Within r²SCAN+rVV10, the Pnma Sb2Se3(100)/F-43m ErAuSn(110) interface is found to have a separation work of 1.41 J m⁻², a shortest nearest-neighbour distance across the interface of 2.66 angstrom and an interface dipole barrier of 0.48 eV.
Within DFT (r2SCAN), In_(Ge,Si) at the PtSi(110)/Si0.5Ge0.5(111) interface (impurity sheet density 1.25×10¹⁴ cm⁻²) (remark: an idealized interface; this method failed its lab check) is found to have a relative energy ΔE at the substitutional Si site in the third atomic layer of PtSi (main interface site taken as zero) of 0.00 eV, an energy difference ΔE when replacing Si in the fourth PtSi atomic layer, measured from the main interface site of 0.16 eV and a substitutional impurity energy on the silicon site in the bulk region of PtSi, referenced to the principal interface site of 0.32 eV.
Within r²SCAN with HSE06 band edges, a GdSi2/Si(100) stack, with Ti segregated at the interface (remark: this method failed its lab check; 4f levels left out) is found to have a φBn of 0.42 eV and a φBp of 0.70 eV.
Within r²SCAN with hybrid band edges, a film of B0.8Hf0.2O1.37N0.15 on GaN (remark: a learned potential made the glass) is found to have a valence-band offset ΔEv (hole barrier) of 1.259 eV.
the Pbca HfO2(010)/P2_1 HfZrO4(001) [ferroelectric hafnia (100)] heterointerface was studied in r²SCAN+rVV10 with HSE06 band edges, where its valence band discontinuity ΔEv (positive if higher in the film) equals -0.24 eV and its conduction band discontinuity ΔEc (positive if higher in the film) equals 0.05 eV.
the I-42d ZnSnSb2(100)/F-43m InAs(100) heterointerface, fit 3 was studied in r²SCAN+rVV10 with HSE06 band edges (remark: not checked against measurements), where its valence band discontinuity ΔEv (positive if higher in the film) equals 0.60 eV and its conduction band discontinuity ΔEc (positive if higher in the film) equals 0.67 eV.
Within r²SCAN+rVV10 with HSE06 band edges, P6_3/mmc Mo2GaC(10-10) on top of P6_3/mmc ScAl3C3(0001) (remark: this method failed a lab check: a barrier's change between two metals on one substrate) is found to have a φBn of 0.81 eV and a φBp of -0.08 eV.
Within r²SCAN with HSE06 band edges, a V/AlGaN2(10-10) stack (remark: this method failed its lab check) is found to have a φBn of 1.68 eV and a φBp of 2.51 eV.
Within HSE06 + spin-orbit coupling, the Al0.25Ga0.75Sb/AlSb heterojunction on GaSb(001) is found to have a conduction band discontinuity ΔEc (positive if higher in the second layer) of 0.240 eV, a valence band discontinuity ΔEv (positive if higher in the first layer) of 0.337 eV, a calculated energy gap of the first layer of 0.880 eV and a calculated energy gap of the second layer of 1.456 eV.
crystalline Ta on amorphous HfSiO4 with 4.5 O/nm² between them was studied in DFT (r2SCAN) (remark: a learned potential made the glass; this method failed its lab check), where its eWF equals 4.090 eV.
Within dielectric-dependent PBE0, a film of ScTaO4 on single-layer MoS2 (remark: a learned potential made the glass; this method failed its lab check) is found to have a calculated insulator band gap of 5.748 eV.
a ScNi/Ge(110) stack was studied in r²SCAN with HSE06 band edges (remark: this method failed its lab check), where its φBn equals 0.43 eV and its φBp equals 0.23 eV.
the I-42d CdSnP2(110)/I-42d AgInS2(110) heterointerface was studied in r²SCAN+rVV10 with dielectric-dependent hybrid r²SCAN band edges (remark: not checked against measurements), where its valence band discontinuity ΔEv (positive if higher in the film) equals 0.64 eV and its conduction band discontinuity ΔEc (positive if higher in the film) equals 0.17 eV.
the Pm-3m YPt3(100)/P-3m1 CaCd2P2(10-11) interface was studied in r²SCAN+rVV10 (remark: this method failed a lab check: work of separation), where its separation work equals 2.40 J m⁻².
the Fm-3m LaH2(110)/P6_3mc ZnO(11-20) interface was studied in r²SCAN+rVV10 (remark: this method failed a lab check: work of separation), where its separation work equals 1.88 J m⁻².
an Au/GaN(0001) stack was studied in r²SCAN with HSE06 band edges (remark: this method failed its lab check), where its φBn equals 1.05 eV and its φBp equals 2.10 eV. In the lab, Au on GaN shows a Schottky barrier for electrons of 0.88 eV (n-type) and a Schottky barrier for holes of 2.38 eV (p-type).
Within HSE06 + spin-orbit coupling, the Al0.875Ga0.125As0.8125Sb0.1875/Hg0.4375Mg0.5625S0.75Se0.25 heterojunction on InP(110) is found to have a valence band discontinuity ΔEv (positive if higher in the first layer) of 1.315 eV, a calculated energy gap of the first layer of 1.621 eV and a calculated energy gap of the second layer of 1.946 eV.
Within r²SCAN+rVV10 with HSE06 band edges, Pd(001) bonded to LiCl(001) (rock salt structure) is found to have a φBn of 4.15 eV.
Within DFT (r2SCAN), a TiRe/AlGaSb2(001) stack is found to have an interfacial energy of 0.54 J m⁻².
Within DFT (r2SCAN), a film of Zr0.6Ga0.4O1.8 on 4H-SiC (remark: a learned potential made the glass) is found to have a dielectric film density of 5.222 g/cm³ and an electronic contribution to the insulator's dielectric constant of 4.176.
Within r²SCAN with HSE06 band edges, NbCr2 on Si(110) (remark: this method failed its lab check) is found to have a φBn of 0.34 eV and a φBp of 0.78 eV.
Within r²SCAN+rVV10, the F-43m ZnTe(100)/F-43m CuI(100) heterointerface, fit 2 (remark: not checked against measurements) is found to have a valence band discontinuity ΔEv (positive if higher in the film) of -0.84 eV and a conduction band discontinuity ΔEc (positive if higher in the film) of -0.79 eV.
Sn(100) bonded to C-terminated MoC(0001) (tungsten carbide structure) was studied in r²SCAN+rVV10, where its ideal work of separation (W_sep) equals 2.91 J m⁻², its work of adhesion (lesser of the work of separation and twice the metal surface energy) equals 1.19 J m⁻², its contact angle equals 0 deg and its vertical distance across the interface equals 1.81 angstrom.
R-3m AgScO2(01-12) on P4/nmm LaCuOS(001) was studied in r²SCAN+rVV10, where its separation work equals 0.94 J m⁻², its shortest nearest-neighbour distance across the interface equals 1.95 angstrom and its interface dipole barrier equals -0.25 eV.